DFT results

With r2SCAN, we obtain for the point defect Si_Al in AlGa3P2As2 [Amm2, no. 38] (substituted fraction x = 1/4) a lattice constant a of 3.968 Å, a lattice constant b of 7.822 Å, a lattice constant c of 11.03 Å, a mean distance from the doped site to its 4 nearest neighbours of 2.345 Å and a change in volume per atom of -0.568 %.

Calculations on the point defect Na_Sr (next to 8 Ag and 4 Zn) in ZnAg3Sr2 [Fmmm, no. 69] (substituted fraction x = 1/12) with r2SCAN yield a lattice constant a of 8.325 Å, a lattice constant b of 9.303 Å, a lattice constant c of 16.16 Å, a mean distance from the doped site to its 12 nearest neighbours of 3.343 Å and a change in volume per atom of -1.042 %.

With r2SCAN, we obtain for the point defect Te_I (1-fold site) in RbC2N2I3 [Pmmn, no. 59] (substituted fraction x = 1/12) a lattice constant a of 6.964 Å, a lattice constant b of 16.18 Å, a lattice constant c of 4.446 Å, a mean distance from the doped site to its nearest neighbour of 2.068 Å and a change in volume per atom of 0.112 %.

Calculations on RbO2Cl [Cmcm, no. 63] with HSE06 yield a lattice constant a of 6.364 Å, a lattice constant b of 6.668 Å, a lattice constant c of 7.906 Å, a density of 3.028 g/cm³, a mean distance to the nearest neighbour of 1.911 Å and a mean distance from Cl to its 2 nearest neighbours of 1.553 Å.